Simulation summary

[DFT-r2SCAN] Pd12Cu6Sb (space group No. 148): total magnetic moment per atom = 0.00 μB per atom
[DFT-r2SCAN] Zr24Al6C18F (space group P-62m), no spin: formation enthalpy = -0.95 eV atom⁻¹
[DFT-r2SCAN] Mn2Pd5Cu (space group No. 139): formation enthalpy = -0.35 eV atom⁻¹
[DFT-r2SCAN] CaIrIn5 (space group No. 123): formation enthalpy = -0.42 eV atom⁻¹